Calculated properties

Calculations on the aqueous cleavage of the Si-N bond of Si(OSi(OH)3)(OH)2-NHSiH3 (a cluster model of nitride with silica on it) by HF (extra explicit waters: 3, etchant: 1 M, mechanism: associative) with ωB97M-V/SMD//B3LYP-D4 (remark: this method missed its lab check; the change with temperature is unreliable; ωB97M-V's Si-N barriers are far below those from measured etch rates) yield a largest free energy barrier at 80 °C measured from the reactants or any preceding minimum of 47.7 kJ mol⁻¹ and a log10(k_Eyring/s⁻¹) per bond at 80 °C with 1 mol/L etchant of 5.8. Calculations on the In–O bond-breaking reaction of the In2O3 model cluster In(OH)2(H2O)-OIn(OH)2(H2O) with AcOH in water (3 additional explicit waters, etchant concentration 1 mol/L, via initial coordination of the entering group to the metal) with ωB97M-V/SMD//B3LYP-D4 (remark: this method missed its lab check; the change with temperature is unreliable; the metal has fewer neighbors than in many solids, so may react far more easily than its film; the metal may hold too few waters; ωB97M-V's barriers on metals are below measured ones; forms with a further bridge, which can be much lower, were left out) yield a ΔG‡(80 °C, largest rise from reactants or any earlier minimum, incl. off-path) of 42.0 kJ mol⁻¹ and a log10(k_Eyring/s⁻¹) per bond at 80 °C with 1 mol/L etchant of 6.6. With ωB97M-V/SMD//B3LYP-D4, we obtain for the aqueous reaction in which H2O2 combined with NH3 oxidizes the silicon–silicon bond of Si(SiH3)2(OH)-SiH3 (a molecular model of silicon) (stepwise oxidation by 1 molar preassociated etchant with 3 added explicit waters) (remark: this method missed its lab check; the change with temperature is unreliable) a largest free energy barrier at 80 °C measured from the reactants or any preceding minimum of 63.6 kJ mol⁻¹ and a lg(k/s⁻¹) per bond from Eyring theory at 80 °C and c(preassociated etchant) = 1 mol/L of 3.5. Calculations on the cleavage of the Ge–H bond in the germanium cluster model GeH(GeH3)2–H by NH3 in aqueous solution (direct mechanism with no adduct intermediate, 3 additional explicit waters, etchant concentration 1 mol/L) with ωB97M-V/SMD//B3LYP-D4 (remark: this method missed its lab check; the change with temperature is unreliable; ωB97M-V's barriers for Ge and SiGe are far above those from measured etch rates) yield a largest free energy barrier at 80 °C measured from the reactants or any preceding minimum of 185.1 kJ mol⁻¹ and a log10(k_Eyring/s⁻¹) per bond at 80 °C with 1 mol/L etchant of -14.5. With ωB97M-V/SMD//B3LYP-D4, we obtain for the aqueous cleavage of the Si-C bond of SiF3-CH2CH2SiH3 (a cluster model of SiC or SiCO) by water (3 further explicit waters, in pure water, associative path) (remark: this method missed its lab check; the change with temperature is unreliable) a largest free energy barrier at 80 °C measured from the reactants or any preceding minimum of 158.0 kJ mol⁻¹, a log10 of the per-bond transition state theory rate in s⁻¹ at 80 °C in pure H2O of -10.5, a largest free energy barrier at 160 °C measured from the reactants or any preceding minimum of 172.2 kJ mol⁻¹ and a log10 of the per-bond transition state theory rate in s⁻¹ at 160 °C in pure H2O of -7.8. Calculations on the H3PO4-facilitated splitting of the Si–N linkage of Si(NH2)3-N(SiH3)2 (a molecular model of silicon nitride) by water in aqueous media (extra explicit waters: 3, etchant: 1 M, mechanism: associative) with ωB97M-V/SMD//B3LYP-D4 (remark: this method missed its lab check; the change with temperature is unreliable; probably overstates the barrier, as another protonated group would leave first; ωB97M-V's Si-N barriers are far below those from measured etch rates) yield a ΔG‡(80 °C, largest rise from reactants or any earlier minimum, incl. off-path) of 95.1 kJ mol⁻¹, a log10(k_Eyring/s⁻¹) per bond at 80 °C with 1 mol/L etchant of -1.2, a ΔG‡(160 °C, largest rise from reactants or any earlier minimum, incl. off-path) of 94.6 kJ mol⁻¹ and a log10(k_Eyring/s⁻¹) per bond at 160 °C with 1 mol/L etchant of 1.5. With ωB97M-V/SMD//B3LYP-D4, we obtain for OH⁻ attack on a GaCl2(H2O)-PH2 cluster representing GaP with Ga–P bond rupture in aqueous medium (3 extra explicit H2O, [etchant] = 1 M, hydrolysis pathway) (remark: this method missed its lab check; the change with temperature is unreliable; the metal has fewer neighbors than in many solids, so may react far more easily than its film; the metal may hold too few waters; ωB97M-V's barriers on metals are below measured ones) a largest free energy barrier at 80 °C measured from the reactants or any preceding minimum of 108.1 kJ mol⁻¹ and a log10(k_Eyring/s⁻¹) per bond at 80 °C with 1 mol/L etchant of -3.1. With ωB97M-V/SMD//B3LYP-D4, we obtain for the aqueous cleavage of the Hf-N bond of Hf(OH)3-NH2 (a cluster model of the oxidised surface of a nitride of Hf) by HF (3 further explicit waters, etchant at 1 mol/L, a path on which the metal first binds the new group) (remark: this method missed its lab check; the change with temperature is unreliable; the metal has fewer neighbors than in many solids, so may react far more easily than its film; the metal may hold too few waters; ωB97M-V's barriers on metals are below measured ones) a largest free energy barrier at 80 °C measured from the reactants or any preceding minimum of 59.3 kJ mol⁻¹ and a log10(k_Eyring/s⁻¹) per bond at 80 °C with 1 mol/L etchant of 4.1. With ωB97M-V/SMD//B3LYP-D4, we obtain for the aqueous oxidation of the Si-H bond of Si(BH3⁻)(SiH3)(OH)-H (a cluster model of silicon with boron) by HO2⁻ (stepwise oxidative pathway, 1 M etchant, 3 added explicit waters) (remark: this method missed its lab check; the change with temperature is unreliable; continuum solvation is poor at so high a charge) a largest free energy barrier at 80 °C measured from the reactants or any preceding minimum of 102.3 kJ mol⁻¹ and a log10(k_Eyring/s⁻¹) per bond at 80 °C with 1 mol/L etchant of -2.3. Calculations on the reaction of Zr(OH)3-NHZr(OH)3 (a model cluster for the oxidized zirconium nitride surface) with H2O2 in water that breaks the Zr–N bond without O–O cleavage (3 additional explicit waters, etchant concentration 1 mol/L, via initial coordination of the entering group to the metal) with ωB97M-V/SMD//B3LYP-D4 (remark: this method missed its lab check; the change with temperature is unreliable; the metal has fewer neighbors than in many solids, so may react far more easily than its film; the metal may hold too few waters; ωB97M-V's barriers on metals are below measured ones; forms with a further bridge, which can be much lower, were left out) yield a largest free energy barrier at 80 °C measured from the reactants or any preceding minimum of 59.5 kJ mol⁻¹ and a log10(k_Eyring/s⁻¹) per bond at 80 °C with 1 mol/L etchant of 4.1. Calculations on the Si–O bond-breaking step in the wet etching of SiO2 (modeled by the Si(OSiH3)F2-OSiH3 cluster) by aqueous HF with HCl (1 M pre-complexed etchant, +3 explicit H2O, associative route) with ωB97M-V/SMD//B3LYP-D4 (remark: this method missed its lab check; the change with temperature is unreliable) yield a largest free energy barrier at 80 °C measured from the reactants or any preceding minimum of 58.6 kJ mol⁻¹ and a lg(k/s⁻¹) per bond from Eyring theory at 80 °C and c(preassociated etchant) = 1 mol/L of 4.2. With ωB97M-V/SMD//B3LYP-D4, we obtain for the aqueous oxidation of the Si-Si bond of Si(SiH3)2(OH)-SiH3 (a cluster model of silicon) by peracetic acid (3 further explicit waters, etchant at 1 mol/L, multistep oxidation) (remark: this method missed its lab check; the change with temperature is unreliable) a largest free energy barrier at 80 °C measured from the reactants or any preceding minimum of 98.7 kJ mol⁻¹ and a log10(k_Eyring/s⁻¹) per bond at 80 °C with 1 mol/L etchant of -1.7. Calculations on the aqueous oxidation of the Si-H bond of Si(OSiH3)3-H (a cluster model of silicon's native oxide) by H2O2 (stepwise oxidative pathway, 1 M etchant, 3 added explicit waters) with ωB97M-V/SMD//B3LYP-D4 (remark: this method missed its lab check; the change with temperature is unreliable) yield a largest free energy barrier at 80 °C measured from the reactants or any preceding minimum of 140.5 kJ mol⁻¹ and a log10(k_Eyring/s⁻¹) per bond at 80 °C with 1 mol/L etchant of -7.9. Calculations on ethylenediamine-assisted hydrolysis of the Si–N bond in the silicon nitride cluster model SiF3-N(SiH3)2 in aqueous solution (extra explicit waters: 3, etchant: 1 M, mechanism: associative) with ωB97M-V/SMD//B3LYP-D4 (remark: this method missed its lab check; the change with temperature is unreliable; ωB97M-V's Si-N barriers are far below those from measured etch rates) yield a largest free energy barrier at 80 °C measured from the reactants or any preceding minimum of 48.6 kJ mol⁻¹ and a log10(k_Eyring/s⁻¹) per bond at 80 °C with 1 mol/L etchant of 5.7. With ωB97M-V/SMD//B3LYP-D4, we obtain for HF2⁻ attack on a SiHF2-GeH3 cluster representing SiGe with Si–Ge bond rupture in aqueous medium (extra explicit waters: 3, etchant: 1 M, mechanism: associative) (remark: this method missed its lab check; the change with temperature is unreliable; ωB97M-V's barriers for Ge and SiGe are far above those from measured etch rates) a largest free energy barrier at 80 °C measured from the reactants or any preceding minimum of 39.7 kJ mol⁻¹ and a log10(k_Eyring/s⁻¹) per bond at 80 °C with 1 mol/L etchant of 7.0. With ωB97M-V/SMD//B3LYP-D4, we obtain for the aqueous oxidation of the Si-C bond of Si(OH)3-CH2SiH3 (a cluster model of SiC or SiCO) by peracetic acid (stepwise oxidative pathway, 1 M etchant, 3 added explicit waters) (remark: this method missed its lab check; the change with temperature is unreliable; probably too high, as this functional overestimates saddles with a long O-O bond) a largest free energy barrier at 80 °C measured from the reactants or any preceding minimum of 167.1 kJ mol⁻¹ and a log10(k_Eyring/s⁻¹) per bond at 80 °C with 1 mol/L etchant of -11.8.